crystal  space group  system  theory  remark  result
Rb2Ra2SO2  C2/m, no. 12  -  PET-MAD-S 1.6 (machine-learned potential)  -  compression modulus 28 GPa
SnSi3  Cmcm  -2.25% biaxial strain in the (100) plane  r2SCAN meta-GGA  -  electronic density of states near the Fermi level (within about 0.2 eV) 0.155 states/eV per atom; average of the two in-plane principal stresses (tension taken as positive) -2.837 GPa
ordered BeSn0.5Si0.5P2  I-4, no. 82  -  DFT (PBEsol)  doubtful  relative permittivity εr (electronic contribution, averaged over directions) 10.69; zero-frequency electronic refractive index (directional average) 3.269
LaRu2Ge2  I4/mmm, no. 139  on the lattice of LaCo2Ge2  HSE06 hybrid DFT  -  minimum optical phonon frequency ω_min at the Γ point (imaginary modes negative) 124.5 cm^-1
TaNb5S6  P-31m  -  HISS  -  electronic density of states near the Fermi level (within about 0.4 eV) 0.454 states/eV per atom
Sc2GaN3  P-3m1, no. 164  +1% biaxial strain in the (0001) plane  DFT (PBEsol)  -  volume 10.7 Å³/atom
ordered K2NaAs0.5Sb0.5  P-6m2, no. 187  -  DFT (PBEsol)  without LO-TO splitting  maximum zone-center phonon frequency (no LO-TO splitting) 170 cm^-1
MoSiSb  P4/nmm, no. 129  -  SCAN  doubtful: it includes the strain energy of another functional's geometry  formation energy from the elements -0.10 eV atom⁻¹